First-principles data

At the r2SCAN level, Zr-site Pd (Pd<sub>Zr</sub>) in Pb<sub>2</sub>ZrTiO<sub>6</sub> [R3m] (remark: this charge state isn't settled) shows a Q<sub>Bader</sub>(Pd), q = +5 of 1.53 e, a Q<sub>Bader</sub>(Pd), q = 0 of 1.50 e, a Q<sub>Bader</sub>(Pd), q = -2 of 1.06 e and a Q<sub>Bader</sub>(Pd), q = -4 of 0.20 e.
According to r2SCAN+rVV10, a top Pd atom (originally bonded to 4 Cl) carrying 1 C2H5 (the surface has 1 Cl fewer) on α-PdCl2(110) (1.55 nm² cell) has a Bader charge on Pd of 0.55 e, a Σq_Bader over the ligands of 0.00 e, an outward atomic displacement of Pd of 0.02 Å, a minimum Pd-surface bond length of 2.33 Å and a number of bonds anchoring the palladium atom to the surface that remain of 3.
At the r2SCAN+rVV10 level, Pd on Al's site in In3AlAs4 [P-43m] (an ordered alloy) (remark: this charge state isn't settled) shows a Q<sub>Bader</sub>(Pd), q = +1 of -0.06 e, a Q<sub>Bader</sub>(Pd), q = 0 of -0.06 e and a Q<sub>Bader</sub>(Pd), q = -1 of -0.07 e.